DFT results

- Sr3CrN3(0001) surface (P63/m), 5.3 Å slab: PBEsol (remark: doubtful) electron affinity (EA) 1.9 eV
- cuprite dicopper oxide(111) surface, 9.8 Å slab: r²SCAN electron affinity (EA) 4.1 eV; vs measured: Cu2O (cuprite, Pn-3m): electron affinity 3.1 eV (300 K, approximate)
- BiScSeTe2, neutral Se-on-Te antisite (next to 2 Bi and 1 Sc) in a sheet, 20-atom simulation cell: revTPSS (remark: doubtful) electron affinity (EA) 4.7 eV
- WSSe (R3m), freestanding sheet, 2L: optB86b-vdW (remark: doubtful) electron affinity (EA) 3.5 eV
- GeSb2Se4, Te-for-Se substitution (site 4 of 4) in a sheet, 1 out of 16: r2SCAN+rVV10 (remark: doubtful) electron affinity (EA) 4.5 eV
- ordered Sn0.5Si0.5O2(110) surface (C2221), 15.3 Å slab: PBE electron affinity (EA) 5.7 eV
- layered perovskite KLaTiO4(100) surface, 5.7 Å slab: r²SCAN electron affinity (EA) 1.7 eV
- ordered Ga0.5Al0.5P(11-20) surface (P3m1), 7.7 Å slab: LDA electron affinity (EA) 4.0 eV
- CdI2-type hafnium(IV) sulfide, freestanding sheet, 2L: PBE+D3(BJ) electron affinity (EA) 5.2 eV
- greenockite (cadmium(II) sulfide), (11-20) slab, 6.3 Å slab: HSE06@PBE electron affinity (EA) 3.9 eV; vs measured: CdS (P63mc): electron affinity 4.5 eV (n-type)
- ordered Sc0.5Al0.5N(001) surface (I41/amd), 8.4 Å slab: rev-vdW-DF2 electron affinity (EA) 2.7 eV
- InGa2PSb2(010) surface (Imm2), 8.6 Å slab: LAK electron affinity (EA) 4.1 eV
- Hf2SnS5O, freestanding sheet: RPBE (remark: doubtful) electron affinity (EA) 4.9 eV
- Na2CuInP2, slab model of the (001) surface, ~7 Å thick: r2SCAN+D3(BJ) electron affinity (EA) 1.8 eV
- Rb2S3 (Cmc21), (100) surface, 7.4 Å film: HSE06@PBE electron affinity (EA) 2.4 eV
- GaAlNAs(11-20) surface (P3m1), 3.6 Å slab: LDA+SOC electron affinity (EA) 3.5 eV
- In5P4Sb (R3m), (11-20) surface, 4.2 Å film: vdW-DF-cx electron affinity (EA) 3.5 eV
- ordered W0.5Mo0.5SSe (Pm), freestanding sheet, 2L: LDA electron affinity (EA) 4.3 eV
- InBAsBi(11-20) surface (R3m), 8.3 Å slab: WC electron affinity (EA) 4.0 eV
- scheelite-type hafnium germanate(001) surface, 5.3 Å slab: PBEsol electron affinity (EA) 4.1 eV
- Re3Te2Se2Br (P-1), freestanding sheet, 2L: PBE+D3(BJ) electron affinity (EA) 5.0 eV
- MgCd2SeTe2(11-20) surface (P3m1), 6.8 Å slab: WC electron affinity (EA) 3.6 eV
- matlockite-type BaFCl (P4/nmm), (100) surface, 11.1 Å film: PBE electron affinity (EA) 1.2 eV
- Zn4Se2TeS (I-42m), (100) surface, 5.7 Å film: r²SCAN electron affinity (EA) 3.6 eV